At the r2SCAN level, Ru3CuGa4 (space group R-3m) (at 4 GPa) shows a relative volume variation of -1.912 %.

At the r2SCAN level, Ba<sub>4</sub>Zr<sub>3</sub>O<sub>10</sub> (space group I4/mmm, tetragonal) (at 8 GPa) shows a relative volume variation of -4.973 %.

At the r2SCAN level, Sn<sub>3</sub>SeTe<sub>2</sub> (space group I4/mmm, tetragonal) (at 4 GPa) shows a relative volume variation of -7.030 %.

According to PBEsol, V<sub>3</sub>FeCo<sub>4</sub> (space group I4/mmm, tetragonal) (at 5 GPa) has a relative volume variation of -1.911 %.